Calculations on S_P in tetragonal LaNi₂P₂ (space group #139) (dopant: S, 25%) with DFT (r2SCAN) yield a density of states within about 0.4 eV of the Fermi level of 0.651 states/eV per atom.
With DFT (r2SCAN), we obtain for orthorhombic Hf₅Zr₂N₇ (space group #71) a density of states within about 0.4 eV of the Fermi level of 0.298 states/eV per atom.
With DFT (LDA), we obtain for trigonal SnGe₅ (space group #156) a density of states within about 0.4 eV of the Fermi level of 0.069 states/eV per atom.
Calculations on neutral V_Ta in rhombohedral TaSiC₂ (space group #160) (28-atom supercell) with LAK yield a density of states within about 0.4 eV of the Fermi level of 0.225 states/eV per atom.
Calculations on AlAgCu2 (space group P2/m) with DFT (LDA) yield a density of states within about 0.4 eV of the Fermi level of 0.297 states/eV per atom.
Calculations on N_O (site 3 of 3) in tetragonal BaSrNb₂O₆ (space group #123) (dopant: N, 8.33%) with SCAN yield a density of states within about 0.4 eV of the Fermi level of 0.216 states/eV per atom.
Calculations on monoclinic Ti₂ZrSe₄Te₂ (space group #12) with PBE+D3(BJ) yield a density of states within about 0.4 eV of the Fermi level of 0.379 states/eV per atom.
Calculations on a neutral O interstitial in NbWS2Se2 (space group P-6m2) (24-atom cell) with DFT (LDA) (remark: doubtful) yield a density of states within about 0.4 eV of the Fermi level of 0.469 states/eV per atom.
With PBE+D3(BJ), we obtain for In_Mo (site 1 of 3) in orthorhombic Mo₃ReSe₈ (space group #25) (1/6 substitution) a density of states within about 0.4 eV of the Fermi level of 0.548 states/eV per atom.
With DFT-PBE, we obtain for Ge3Sn2Si3 (space group Cm) a density of states within about 0.4 eV of the Fermi level of 0.087 states/eV per atom and an energy of mixing from Ge3Si5 and Ge3Sn5 in the Cm structure of 46.36 meV/atom.
With SCAN, we obtain for orthorhombic Cr₈CN₃ (space group #21) (remark: doubtful: the average over energy may be far from the value at the Fermi level itself, and can even change the other way) a density of states within about 0.4 eV of the Fermi level of 0.845 states/eV per atom.
With DFT (LDA), we obtain for HfTi2VO8 (space group P2) (remark: doubtful) a density of states within about 0.4 eV of the Fermi level of 0.278 states/eV per atom and a spin polarisation near the Fermi level of 81.75 %.
With vdW-DF-C09, we obtain for Sb_W in hexagonal NbWSe₂Te₂ (space group #187) (1/4 substitution) a density of states within about 0.4 eV of the Fermi level of 0.625 states/eV per atom.
With DFT (LDA), we obtain for O_C in orthorhombic Ti₂CN (space group #25) (dopant: O, 25%) (remark: doubtful) a density of states within about 0.4 eV of the Fermi level of 0.681 states/eV per atom.
Calculations on Cl substituting for S (site 3 of 3) in WReS3Te (space group P21/m) (1 in 12) with rVV10 yield a density of states within about 0.4 eV of the Fermi level of 0.407 states/eV per atom.
Calculations on monoclinic PtPdNi₂Ge₄ (space group #6) with BLYP yield a density of states within about 0.4 eV of the Fermi level of 0.381 states/eV per atom.